DFT results

pristine Cu(111) compared to a-HfO₂ with a surface OH density of 6.7 per nm², initial uptake of (cyclopentadienyl)tris(dimethylamido)hafnium after the inhibitor bis(dimethylamino)dimethylsilane (100 Pa; a layer with a one-molecule gap in each cell wherever it stays), under 10 Pa of precursor | transition-state theory on optB88-vdW//r²SCAN+rVV10 (no better than guessing on published processes) (remark: r2SCAN+rVV10 missed its lab check on sticking probabilities; first steps on ideal surfaces, not a film's selectivity; one patch of a glass that a learned potential made; this approach missed its lab check on selectivity; uptake on Cu(111) may be too high; uptake on HfO2 is rough) | log10 of the uptake rate on Cu(111) over that on HfO2 (150 °C): -0.1 | log10 of the uptake rate on Cu(111) over that on HfO2 (250 °C): -0.2 | log10 of the uptake rate on Cu(111) over that on HfO2 (350 °C): 0.6